First-principles data

formula & space group & theory & result \\
\hline
In5P4As & R3m & PET-MAD-S 1.6 (machine-learned potential) & shear modulus (VRH average) 28.51 GPa; VRH-averaged elastic modulus E 74.30 GPa; elastic stiffness constant C$_{11}$ 107.6 GPa; elastic stiffness constant C$_{12}$ 43.79 GPa; elastic stiffness constant C$_{13}$ 36.85 GPa; elastic stiffness constant C$_{33}$ 116.1 GPa \\
orthorhombic Mo$_{3}$ZrN$_{4}$ & No. 65 & PET-OMat-S (machine-learned potential) & shear modulus (VRH average) 68.45 GPa; VRH-averaged elastic modulus E 190.3 GPa; Poisson's ratio ν$_{H}$ in the Hill approximation 0.390; polycrystalline P-wave velocity 6.672 km/s; transverse acoustic velocity v$_{T}$ in polycrystalline form 2.829 km/s; Debye temperature Θ$_{D}$ from the average sound velocity 434.0 K \\
InGa3Te4 & P3m1 & PBE+D3(BJ) & shear modulus (VRH average) 16.18 GPa; VRH-averaged elastic modulus E 40.18 GPa; elastic stiffness constant C$_{11}$ 66.20 GPa; elastic stiffness constant C$_{12}$ 18.78 GPa; elastic stiffness constant C$_{13}$ 10.22 GPa; elastic stiffness constant C$_{33}$ 35.65 GPa \\
orthorhombic Zr$_{2}$PbBaO$_{6}$ & No. 25 & MACE-MPA-0 (machine-learned potential) & shear modulus (VRH average) 64.75 GPa; VRH-averaged elastic modulus E 167.8 GPa \\